According to r2SCAN on HSE06 geometries, an Al–O defect pair (Al_Si–O_i) in β-Si3N4 (charge +1, spin 1, about C1 symmetry, nucleus: N with 3 Si at 1.74 to 1.76 Å, 2.8 Å from the atom with the most spin) has a quadrupole coupling eQVzz/h of ¹⁴N of -1.05 MHz and a net spin on the atom (in its Voronoi cell) of 0.140 electrons.